DFT results

With PET-OMat-S (machine-learned potential), we obtain for Ta₄Rh₃Au in I4/mmm a mean atomic volume of 16.2 Å3/atom.

Calculations on HfPtCu₄ in F-43m with SOGGA11 yield a heat of formation of -0.36 eV atom⁻¹.

Calculations on Y2ZrC3 in C2/m with r2SCAN yield a unit-cell parameter a of 6.033 angstrom, a b-axis length of 3.489 angstrom, a c of 8.657 angstrom, a crystal density of 5.560 g/cc, an average distance from each atom to its closest neighbor of 2.439 angstrom and an average distance d_avg from C to the 6 nearest atoms of 2.479 angstrom.

With PBEsol, we obtain for RbCsMgBr₃Cl in Imm2 a transverse elastic wave velocity in the polycrystal of 1.492 km/s and a θD^el of 154.8 K.